DFT results

VTiCN (R3m) | r2SCAN | density ρ 5.579 g/cm^3 | ⟨dNN⟩ 2.085 angstrom | lattice parameter a 2.967 angstrom | unit-cell parameter c 14.62 angstrom | mean bond length between the Ti site and its 6 nearest neighbours 2.119 angstrom
Mg3AsCl3 (Pm, monoclinic) | r2SCAN | density ρ 2.114 g/cm^3 | ⟨dNN⟩ 2.446 angstrom | lattice parameter a 6.706 angstrom | unit-cell parameter b 4.261 angstrom | unit-cell parameter c 6.990 angstrom | β (conventional cell) 91.45 degrees
Ga2NiCo2PtFe2 (P-4m2, tetragonal) | PBEsol | density ρ 10.83 g/cm^3 | ⟨dNN⟩ 2.501 angstrom | lattice parameter a 3.759 angstrom | unit-cell parameter c 6.759 angstrom | mean bond length between the Pt site and its 12 nearest neighbours 2.607 angstrom
Nb2TaMo (Fm-3m) | PBEsol | density ρ 11.39 g/cm^3 | ⟨dNN⟩ 2.798 angstrom | lattice parameter a 6.462 angstrom | mean bond length between the Ta site and its 8 nearest neighbours 2.798 angstrom
Al7P6Sb (Cm, monoclinic) | r2SCAN | density ρ 2.729 g/cm^3 | ⟨dNN⟩ 2.386 angstrom | lattice parameter a 13.05 angstrom | unit-cell parameter b 3.938 angstrom | unit-cell parameter c 11.81 angstrom | β (conventional cell) 95.69 degrees
NaTe (Pbam, orthorhombic) | HSE06 | density ρ 4.333 g/cm^3 | ⟨dNN⟩ 3.032 angstrom | lattice parameter a 4.795 angstrom | unit-cell parameter b 10.87 angstrom | unit-cell parameter c 4.428 angstrom | mean bond length between the Na site and its 11 nearest neighbours 3.420 angstrom
Ag8Ge (I4/mmm) | r2SCAN | density ρ 9.974 g/cm^3 | ⟨dNN⟩ 2.887 angstrom | lattice parameter a 8.782 angstrom | unit-cell parameter c 4.039 angstrom | mean bond length between the Ag site and its 12 nearest neighbours 2.904 angstrom
Sn2AgLaMg (I-4m2, tetragonal) | r2SCAN | density ρ 6.615 g/cm^3 | ⟨dNN⟩ 2.959 angstrom | lattice parameter a 4.541 angstrom | unit-cell parameter c 12.38 angstrom | mean bond length between the Sn site and its 5 nearest neighbours 2.826 angstrom
CoLaSi2 (Cmcm, orthorhombic) | r2SCAN | density ρ 5.896 g/cm^3 | ⟨dNN⟩ 2.501 angstrom | lattice parameter a 4.233 angstrom | unit-cell parameter b 16.55 angstrom | unit-cell parameter c 4.084 angstrom | mean first-shell distance at the Si site 2.351 angstrom
Fe2InSi (P4/mmm), spins alternating (110) planes | PBEsol | density ρ 8.462 g/cm^3 | ⟨dNN⟩ 2.460 angstrom
W5HfTa4 (P4/mmm, tetragonal) | r2SCAN | density ρ 17.70 g/cm^3 | ⟨dNN⟩ 2.796 angstrom | lattice parameter a 3.237 angstrom | unit-cell parameter c 16.31 angstrom | mean bond length between the Hf site and its 8 nearest neighbours 2.885 angstrom
CuPd6Nb (Cmmm, orthorhombic), Cmmm ordering | r2SCAN | density ρ 11.18 g/cm^3 | ⟨dNN⟩ 2.718 angstrom | lattice parameter a 5.520 angstrom | unit-cell parameter b 16.52 angstrom | unit-cell parameter c 7.770 angstrom
Cd12W (Im-3, cubic) | r2SCAN | density ρ 9.073 g/cm^3 | ⟨dNN⟩ 2.967 angstrom | lattice parameter a 8.248 angstrom | mean bond length between the W site and its 12 nearest neighbours 2.967 angstrom
NbTaY2O8 (P2, monoclinic) | PBEsol | density ρ 6.652 g/cm^3 | ⟨dNN⟩ 1.973 angstrom | lattice parameter a 5.098 angstrom | unit-cell parameter b 5.406 angstrom | unit-cell parameter c 5.283 angstrom | β (conventional cell) 96.48 degrees
SrO3 (P-421m) | HSE06 | density ρ 4.485 g/cm^3 | ⟨dNN⟩ 1.722 angstrom | lattice parameter a 5.394 angstrom | unit-cell parameter c 3.451 angstrom | mean first-shell distance at the O site 1.436 angstrom
AlPt4CoRu2 (P4/mmm, tetragonal) | r2SCAN (remark: not the ground state) | density ρ 15.59 g/cm^3 | ⟨dNN⟩ 2.698 angstrom | lattice parameter a 3.815 angstrom | unit-cell parameter c 7.818 angstrom | mean bond length between the Al site and its 12 nearest neighbours 2.729 angstrom
Sn2ZnMg3Si2O12 (P1, triclinic) | r2SCAN | density ρ 4.651 g/cm^3 | ⟨dNN⟩ 1.830 angstrom | lattice parameter a 5.207 angstrom | unit-cell parameter b 6.786 angstrom | unit-cell parameter c 6.976 angstrom | mean bond length between the Sn site and its 4 nearest neighbours 2.003 angstrom
USbAs (P4/nmm, tetragonal) | PBEsol | density ρ 10.44 g/cm^3 | ⟨dNN⟩ 2.955 angstrom | lattice parameter a 4.097 angstrom | unit-cell parameter c 8.242 angstrom | mean bond length between the Sb site and its 5 nearest neighbours 3.056 angstrom [expt.: density 9.9 g/cm³ (Cu2Sb type, X-ray density, X-ray diffraction), a = 4.152, c = 8.463 Å (Cu2Sb type, X-ray diffraction)]
Ga2Al2InN3As2 (Cm, monoclinic) | r2SCAN | density ρ 5.236 g/cm^3 | ⟨dNN⟩ 2.035 angstrom | lattice parameter a 18.65 angstrom | unit-cell parameter b 3.534 angstrom | unit-cell parameter c 4.986 angstrom | β (conventional cell) 105.2 degrees
NaHSe (P4/nmm, tetragonal) | HSE06+D3 | density ρ 2.624 g/cm^3 | ⟨dNN⟩ 1.954 angstrom | lattice parameter a 5.551 angstrom | mean first-shell distance at the Se site 1.463 angstrom
Cu2AgIr3 (P3m1, trigonal) | r2SCAN | density ρ 16.07 g/cm^3 | ⟨dNN⟩ 2.610 angstrom | lattice parameter a 2.704 angstrom | unit-cell parameter c 13.24 angstrom | mean bond length between the Ir site and its 12 nearest neighbours 2.719 angstrom
ZnIr4Ca2Si3 (P-4m2, tetragonal) | r2SCAN | density ρ 9.827 g/cm^3 | ⟨dNN⟩ 2.547 angstrom | lattice parameter a 4.124 angstrom | unit-cell parameter c 9.920 angstrom | mean first-shell distance at the Si site 2.418 angstrom
CuAu-type GaInAs2 | r2SCAN | density ρ 5.435 g/cm^3 | ⟨dNN⟩ 2.518 angstrom | lattice parameter a 4.153 angstrom | unit-cell parameter c 5.922 angstrom | mean bond length between the As site and its 4 nearest neighbours 2.552 angstrom
Ir3Ni2 (R-3m) | r2SCAN | density ρ 17.66 g/cm^3 | ⟨dNN⟩ 2.584 angstrom | lattice parameter a 2.675 angstrom | unit-cell parameter c 31.58 angstrom | mean bond length between the Ni site and its 12 nearest neighbours 2.630 angstrom
Pb3SnCo8Mn4 (Pm-3m, cubic), -0.8% axial strain in the [001] direction | PBEsol | density ρ 11.14 g/cm^3 | ⟨dNN⟩ 2.569 angstrom | shortest Co nearest-neighbour distance 2.550 angstrom | maximum first-shell Co–neighbour separation r_max 3.043 angstrom | average strain perpendicular to the loading direction 0.305 %
AlGa2N2As (P3m1, trigonal) | r2SCAN | density ρ 5.173 g/cm^3 | ⟨dNN⟩ 2.034 angstrom | lattice parameter a 3.395 angstrom | unit-cell parameter c 8.662 angstrom | mean bond length between the As site and its 4 nearest neighbours 2.339 angstrom
V4Se7S (P3m1, trigonal), opposite spins on successive (0001) layers | r2SCAN+D3(BJ) | density ρ 5.473 g/cm^3 | ⟨dNN⟩ 2.410 angstrom
Al4Nb2Gd (I4/mmm, tetragonal) | PBEsol | density ρ 5.860 g/cm^3 | ⟨dNN⟩ 2.723 angstrom | lattice parameter a 6.890 angstrom | unit-cell parameter c 5.384 angstrom | mean bond length between the Gd site and its 20 nearest neighbours 3.391 angstrom
Mg4Ni3In (P4/mmm) | r2SCAN | density ρ 5.163 g/cm^3 | ⟨dNN⟩ 2.686 angstrom | lattice parameter a 4.133 angstrom | unit-cell parameter c 7.307 angstrom | mean first-shell distance at the Ni site 2.803 angstrom
AgNb4 (Fmmm, orthorhombic) | r2SCAN | density ρ 8.957 g/cm^3 | ⟨dNN⟩ 2.776 angstrom | lattice parameter a 3.365 angstrom | unit-cell parameter b 4.415 angstrom | unit-cell parameter c 23.93 angstrom | mean bond length between the Ag site and its 14 nearest neighbours 3.047 angstrom
TlAg2RbSe2 (P-3m1, trigonal), P-3m1 site ordering, fraction of unlike pairs = 62% | HSE06 | density ρ 6.409 g/cm^3 | ⟨dNN⟩ 2.916 angstrom | lattice parameter a 9.100 angstrom | unit-cell parameter c 9.588 angstrom
Ni2Ge (P-62m, hexagonal) | r2SCAN | density ρ 8.995 g/cm^3 | ⟨dNN⟩ 2.367 angstrom | lattice parameter a 6.477 angstrom | unit-cell parameter c 2.897 angstrom | minimum nearest-neighbour distance for Ni 2.326 angstrom